[N12-SX] orthorhombic ordered Mg0.5Zn0.5Te (001) surface (Pnma), 11.5 Å film: calculated smallest direct gap = 2.649 eV
[WC] α-Ti (P63/mmc): N(E) within ~0.4 eV of EF = 1.355 states/eV per atom